We ran r²SCAN on an O atom (neighbours Zn at 1.98 Å (which has 5 O), In at 2.07 Å (6 O), In at 2.08 Å (4 O); 2.6 Å from the defect) at an O vacancy holding one H (charge 0; as H on metal; the missing O was bonded to 3 In and 1 Zn; nearest metals Ga at 1.7 Å, In at 1.8 Å, In at 2.3 Å, Zn at 2.9 Å and In at 3.6 Å) in amorphous In-Ga-Zn oxide (In:Ga:Zn = 2:1:1) (remark: a learned potential made the glass; this form is never the stable one in HSE06) and found that its s-channel spin population in the atom's projector augmented-wave sphere is 0.006 electrons and its p contribution to the atom's net spin in its projector augmented-wave (PAW) sphere is 0.061 electrons.
We ran LAK on r²SCAN geometries on an In atom (neighbours O at 2.08, 2.11, 2.18, 2.18 and 2.49 Å; nearest metal Ga at 3.20 Å; 5.49 Å from the defect) at an O vacancy (charge +1; the missing O was bonded to 1 In and 2 Ga; nearest metals Ga at 1.8 Å, In at 2.1 Å, Ga at 2.6 Å, Ga at 3.4 Å and Ga at 3.7 Å) in amorphous In-Ga-Zn-O (In:Ga:Zn = 2:3:1) (remark: a learned potential made the glass; this form is never the stable one in HSE06) and found that its s-channel spin population in the atom's projector augmented-wave sphere is 0.002 electrons, its p contribution to the atom's net spin in its projector augmented-wave (PAW) sphere is 0.001 electrons and its d-orbital spin population in the atom's PAW sphere is 0.000 electrons.
When an O atom (neighbours Ga at 1.84 Å (which has 4 O), Ga at 1.88 Å (3 O), Ga at 1.93 Å (5 O); 2.98 Å from the defect) at an O vacancy (charge +1; the missing O was bonded to 3 Ga; nearest metals Ga at 1.7 Å, Ga at 1.8 Å, Ga at 2.3 Å, Ga at 3.4 Å and Ga at 3.4 Å) in non-crystalline Ga-Zn oxide of metal composition Ga:Zn = 5:1 is calculated with r²SCAN (remark: a learned potential made the glass; this form is never the stable one in HSE06), the s-channel spin population in the atom's projector augmented-wave sphere is 0.007 electrons and the p contribution to the atom's net spin in its projector augmented-wave (PAW) sphere is 0.053 electrons.
When an H atom (no metal; nearest O at 2.59 and 3.43 Å; H at 0.747 Å) at an O vacancy holding two H (charge +1; as H2; the missing O was bonded to 1 Ga and 2 Zn; nearest metals Ga at 1.8 Å, Zn at 2.6 Å, Zn at 2.8 Å, In at 3.1 Å and Ga at 3.7 Å) in amorphous InGaZnO4 of low density (4.75 g/cm³) is calculated with HSE06 on r²SCAN geometries (remark: a learned potential made the glass; the structure isn't a minimum in HSE06; this form is never the stable one in HSE06), the s-channel spin population in the atom's projector augmented-wave sphere is 0.001 electrons.
When an O atom (neighbours Zn at 1.93 Å (which has 4 O), Zn at 1.93 Å (3 O), Zn at 1.95 Å (4 O), Zn at 2.06 Å (4 O); 3.12 Å from the defect) at an O vacancy (charge +1; the missing O was bonded to 1 In and 2 Zn; nearest metals Zn at 1.9 Å, Zn at 1.9 Å, In at 2.1 Å, Zn at 3.3 Å and Zn at 3.4 Å) in non-crystalline In-Zn oxide of metal composition In:Zn = 1:2 is calculated with LAK on r²SCAN geometries (remark: a learned potential made the glass; this form is never the stable one in HSE06), the s-channel spin population in the atom's projector augmented-wave sphere is 0.004 electrons and the p contribution to the atom's net spin in its projector augmented-wave (PAW) sphere is 0.051 electrons.
We ran r²SCAN on an O atom (neighbours Ga at 1.88 Å (which has 3 O), Ga at 1.91 Å (4 O), Zn at 2.11 Å (4 O); 2.83 Å from the defect) at an O vacancy holding one H (charge 0; as H on metal; the missing O was bonded to 1 Ga and 3 Zn; nearest metals Zn at 2.0 Å, Zn at 2.0 Å, Ga at 2.0 Å, Zn at 2.1 Å and Zn at 3.6 Å) in non-crystalline Ga-Zn oxide of metal composition Ga:Zn = 1:1 (remark: a learned potential made the glass; this form is never the stable one in HSE06) and found that its s-channel spin population in the atom's projector augmented-wave sphere is 0.011 electrons and its p contribution to the atom's net spin in its projector augmented-wave (PAW) sphere is 0.088 electrons.
We ran LAK on r²SCAN geometries on a Zn atom (neighbours O at 1.95, 1.97, 2.03 and 2.12 Å; H at 2.11 Å; nearest metal Zn at 2.91 Å; 2.11 Å from the defect) at interstitial H (charge 0; as H on metal; nearest metals Zn at 1.8 Å, Zn at 1.8 Å, Zn at 2.1 Å, Zn at 2.4 Å and Ga at 3.0 Å) in amorphous In-Ga-Zn-O (In:Ga:Zn = 1:3:6) (remark: a learned potential made the glass; the structure isn't a minimum in HSE06; this form is never the stable one in HSE06) and found that its s-channel spin population in the atom's projector augmented-wave sphere is -0.002 electrons, its p contribution to the atom's net spin in its projector augmented-wave (PAW) sphere is -0.001 electrons and its d-orbital spin population in the atom's PAW sphere is 0.012 electrons.
We ran r²SCAN on an In atom (neighbours O at 2.08, 2.15, 2.19, 2.23, 2.30 and 2.32 Å; nearest metal Ga at 3.17 Å; 4.19 Å from the defect) at an O vacancy (charge +1; the missing O was bonded to 1 In and 2 Zn; nearest metals Zn at 1.8 Å, In at 1.8 Å, Zn at 1.9 Å, Ga at 3.5 Å and Ga at 3.7 Å) in amorphous In-Ga-Zn oxide (In:Ga:Zn = 1:2:1) (remark: a learned potential made the glass; this form is never the stable one in HSE06) and found that its s-channel spin population in the atom's projector augmented-wave sphere is 0.005 electrons, its p contribution to the atom's net spin in its projector augmented-wave (PAW) sphere is 0.002 electrons and its d-orbital spin population in the atom's PAW sphere is 0.001 electrons.
When an O atom (neighbours Ga at 1.85 Å (which has 4 O), Ga at 1.89 Å (5 O), Ga at 1.91 Å (3 O); 3.06 Å from the defect) at an O vacancy (charge +1; the missing O was bonded to 3 Ga; nearest metals Ga at 1.8 Å, Ga at 2.1 Å, Ga at 3.0 Å, Ga at 3.2 Å and Ga at 3.3 Å) in amorphous Ga2O3 is calculated with HSE06 on r²SCAN geometries (remark: a learned potential made the glass; this form is never the stable one in HSE06), the s-channel spin population in the atom's projector augmented-wave sphere is 0.008 electrons and the p contribution to the atom's net spin in its projector augmented-wave (PAW) sphere is 0.065 electrons.
When an H atom (neighbours Ga at 1.76 Å (which has 2 O), In at 2.00 Å (5 O), In at 2.35 Å (5 O); nearest O at 2.55 and 2.72 Å) at an O vacancy holding one H (charge 0; as H on metal; the missing O was bonded to 2 In and 1 Ga; nearest metals Ga at 1.9 Å, In at 2.0 Å, In at 2.3 Å, Ga at 3.3 Å and Zn at 3.4 Å) in amorphous In-Ga-Zn-O (In:Ga:Zn = 3:2:1) is calculated with LAK on r²SCAN geometries (remark: a learned potential made the glass; it may ionize in a larger cell; this form is never the stable one in HSE06), the s-channel spin population in the atom's projector augmented-wave sphere is 0.018 electrons.
We ran HSE06 on r²SCAN geometries on a Zn atom (neighbours O at 1.90, 1.90, 1.98 and 2.22 Å; nearest metal Ga at 2.84 Å; 4.76 Å from the defect) at an O vacancy (charge +1; the missing O was bonded to 1 Ga and 2 Zn; nearest metals Ga at 1.7 Å, Zn at 2.0 Å, Zn at 2.3 Å, Ga at 3.2 Å and Ga at 3.5 Å) in non-crystalline Ga-Zn oxide of metal composition Ga:Zn = 1:2 (remark: a learned potential made the glass; this form is never the stable one in HSE06) and found that its s-channel spin population in the atom's projector augmented-wave sphere is 0.004 electrons, its p contribution to the atom's net spin in its projector augmented-wave (PAW) sphere is 0.004 electrons and its d-orbital spin population in the atom's PAW sphere is 0.002 electrons.
We ran HSE06 on r²SCAN geometries on a Zn atom (neighbours O at 1.95, 1.96, 1.99 and 2.00 Å; nearest metal Zn at 3.04 Å; 2.65 Å from the defect) at interstitial H (charge 0; as H on metal; nearest metals Ga at 1.8 Å, Zn at 2.6 Å, Zn at 2.7 Å, Ga at 2.7 Å and In at 3.1 Å) in amorphous In-Ga-Zn-O (In:Ga:Zn = 5:1:6) (remark: a learned potential made the glass; this form is never the stable one in HSE06) and found that its s-channel spin population in the atom's projector augmented-wave sphere is -0.002 electrons, its p contribution to the atom's net spin in its projector augmented-wave (PAW) sphere is -0.002 electrons and its d-orbital spin population in the atom's PAW sphere is 0.001 electrons.
When a Zn atom (neighbours O at 1.87, 1.89 and 2.09 Å; nearest metal Ga at 2.97 Å; 2.06 Å from the defect) at an O vacancy (charge +1; the missing O was bonded to 1 In, 1 Ga and 2 Zn; nearest metals Ga at 1.7 Å, Zn at 2.1 Å, Zn at 2.2 Å, In at 2.4 Å and Zn at 3.5 Å) in amorphous In-Ga-Zn-O (In:Ga:Zn = 4:2:3) is calculated with LAK on r²SCAN geometries (remark: a learned potential made the glass; this form is never the stable one in HSE06), the s-channel spin population in the atom's projector augmented-wave sphere is 0.002 electrons, the p contribution to the atom's net spin in its projector augmented-wave (PAW) sphere is 0.015 electrons and the d-orbital spin population in the atom's PAW sphere is 0.021 electrons.
We ran r²SCAN on a Ga atom (neighbours O at 1.80, 1.83 and 1.87 Å; nearest metal Zn at 2.75 Å; 1.88 Å from the defect) with the most spin in its sphere at an O vacancy (charge +1; the missing O was bonded to 1 In, 1 Ga and 2 Zn; nearest metals Zn at 1.8 Å, Ga at 1.9 Å, In at 2.2 Å, Zn at 2.4 Å and In at 3.4 Å) in amorphous In-Ga-Zn-O (In:Ga:Zn = 1:1:2) (remark: a learned potential made the glass; it may ionize in a larger cell; this form is never the stable one in HSE06) and found that its s-channel spin population in the atom's projector augmented-wave sphere is 0.049 electrons, its p contribution to the atom's net spin in its projector augmented-wave (PAW) sphere is 0.071 electrons and its d-orbital spin population in the atom's PAW sphere is 0.013 electrons.
When an O atom (neighbours Ga at 1.83 Å (which has 3 O), Ga at 1.88 Å (4 O), Zn at 2.09 Å (4 O); 2.86 Å from the defect) at an O vacancy (charge +1; the missing O was bonded to 1 Ga and 2 Zn; nearest metals Ga at 1.7 Å, Zn at 1.9 Å, Zn at 2.8 Å, Ga at 3.3 Å and Zn at 3.4 Å) in amorphous In-Ga-Zn-O (In:Ga:Zn = 1:1:4) is calculated with r²SCAN (remark: a learned potential made the glass; this form is never the stable one in HSE06), the s-channel spin population in the atom's projector augmented-wave sphere is 0.004 electrons and the p contribution to the atom's net spin in its projector augmented-wave (PAW) sphere is 0.085 electrons.
We ran HSE06 on r²SCAN geometries on an In atom (neighbours O at 2.02, 2.09 and 2.16 Å; nearest metal In at 3.21 Å; 1.88 Å from the defect) with the most spin in its sphere at an O vacancy (charge +1; the missing O was bonded to 3 In; nearest metals In at 1.9 Å, In at 2.1 Å, In at 2.3 Å, In at 3.4 Å and In at 3.4 Å) in amorphous In-Ga oxide (In:Ga = 2:1) (remark: a learned potential made the glass; this form is never the stable one in HSE06) and found that its s-channel spin population in the atom's projector augmented-wave sphere is 0.111 electrons, its p contribution to the atom's net spin in its projector augmented-wave (PAW) sphere is 0.076 electrons and its d-orbital spin population in the atom's PAW sphere is 0.007 electrons.
When a Zn atom (neighbours O at 1.91, 1.94, 1.99 and 2.00 Å; nearest metal Zn at 2.88 Å; 5.05 Å from the defect) at an O vacancy (charge +1; the missing O was bonded to 4 Zn; nearest metals Zn at 1.9 Å, Zn at 1.9 Å, Zn at 2.0 Å, Zn at 2.1 Å and Zn at 3.5 Å) in non-crystalline In-Zn oxide of metal composition In:Zn = 1:5 is calculated with HSE06 on r²SCAN geometries (remark: a learned potential made the glass; it may ionize in a larger cell; this form is never the stable one in HSE06), the s-channel spin population in the atom's projector augmented-wave sphere is 0.004 electrons, the p contribution to the atom's net spin in its projector augmented-wave (PAW) sphere is 0.005 electrons and the d-orbital spin population in the atom's PAW sphere is 0.002 electrons.
We ran LAK on r²SCAN geometries on an O atom (neighbours Ga at 1.88 Å (which has 4 O), In at 2.15 Å (3 O), In at 2.24 Å (5 O), In at 2.52 Å (6 O); 3.09 Å from the defect) at an O vacancy (charge +1; the missing O was bonded to 2 In and 1 Zn; nearest metals In at 1.5 Å, In at 2.5 Å, Zn at 2.7 Å, Ga at 3.2 Å and In at 3.5 Å) in amorphous In-Ga-Zn-O (In:Ga:Zn = 3:1:1) (remark: a learned potential made the glass; this form is never the stable one in HSE06) and found that its s-channel spin population in the atom's projector augmented-wave sphere is 0.005 electrons and its p contribution to the atom's net spin in its projector augmented-wave (PAW) sphere is 0.058 electrons.
When an O atom (neighbours Ga at 1.85 Å (which has 3 O), Ga at 1.86 Å (4 O), Zn at 1.90 Å (4 O); 2.89 Å from the defect) at an O vacancy (charge +1; the missing O was bonded to 2 Ga and 1 Zn; nearest metals Ga at 1.6 Å, Zn at 2.0 Å, Ga at 2.5 Å, Zn at 2.9 Å and Ga at 3.1 Å) in non-crystalline Ga-Zn oxide of metal composition Ga:Zn = 2:1 is calculated with HSE06 on r²SCAN geometries (remark: a learned potential made the glass; this form is never the stable one in HSE06), the s-channel spin population in the atom's projector augmented-wave sphere is 0.005 electrons and the p contribution to the atom's net spin in its projector augmented-wave (PAW) sphere is 0.042 electrons.
We ran r²SCAN on an In atom (neighbours O at 2.03, 2.09, 2.12, 2.18 and 2.32 Å; nearest metal Zn at 3.11 Å; 3.28 Å from the defect) at interstitial H (charge 0; as H on metal; nearest metals Zn at 1.7 Å, Zn at 1.8 Å, In at 2.4 Å, Zn at 3.2 Å and In at 3.3 Å) in amorphous In-Zn oxide (In:Zn = 1:1) (remark: a learned potential made the glass; the structure isn't a minimum in HSE06; this form is never the stable one in HSE06) and found that its s-channel spin population in the atom's projector augmented-wave sphere is -0.001 electrons, its p contribution to the atom's net spin in its projector augmented-wave (PAW) sphere is -0.001 electrons and its d-orbital spin population in the atom's PAW sphere is 0.000 electrons.
We ran HSE06 on r²SCAN geometries on a Ga atom (neighbours O at 1.85, 1.88, 1.89 and 2.05 Å; nearest metal Ga at 2.71 Å; 1.48 Å from the defect) at an O vacancy (charge +1; the missing O was bonded to 3 Ga; nearest metals Ga at 1.5 Å, Ga at 1.9 Å, Ga at 2.1 Å, Ga at 3.2 Å and Ga at 3.5 Å) in non-crystalline In-Ga oxide of metal composition In:Ga = 1:5 (remark: a learned potential made the glass; this form is never the stable one in HSE06) and found that its s-channel spin population in the atom's projector augmented-wave sphere is 0.019 electrons, its p contribution to the atom's net spin in its projector augmented-wave (PAW) sphere is 0.025 electrons and its d-orbital spin population in the atom's PAW sphere is 0.016 electrons.
We ran LAK on r²SCAN geometries on an In atom (neighbours O at 2.16, 2.18, 2.18, 2.18 and 2.22 Å; nearest metal Zn at 3.05 Å; 1.96 Å from the defect) with the most spin in its sphere at an O vacancy (charge +1; the missing O was bonded to 2 In and 1 Zn; nearest metals In at 2.0 Å, In at 2.1 Å, Zn at 2.3 Å, Zn at 2.9 Å and Ga at 3.6 Å) in amorphous In-Ga-Zn-O (In:Ga:Zn = 2:1:2) (remark: a learned potential made the glass; it may ionize in a larger cell; this form is never the stable one in HSE06) and found that its s-channel spin population in the atom's projector augmented-wave sphere is 0.062 electrons, its p contribution to the atom's net spin in its projector augmented-wave (PAW) sphere is 0.046 electrons and its d-orbital spin population in the atom's PAW sphere is 0.006 electrons.
We ran LAK on r²SCAN geometries on a Zn atom (neighbours O at 1.95, 1.97, 1.98 and 2.10 Å; nearest metal Zn at 2.69 Å; 5.27 Å from the defect) at an O vacancy (charge +1; the missing O was bonded to 4 Zn; nearest metals Zn at 1.8 Å, Zn at 1.9 Å, Zn at 2.4 Å, Zn at 3.0 Å and Zn at 3.1 Å) in non-crystalline Ga-Zn oxide of metal composition Ga:Zn = 1:5 (remark: a learned potential made the glass; this form is never the stable one in HSE06) and found that its s-channel spin population in the atom's projector augmented-wave sphere is 0.002 electrons, its p contribution to the atom's net spin in its projector augmented-wave (PAW) sphere is 0.002 electrons and its d-orbital spin population in the atom's PAW sphere is 0.001 electrons.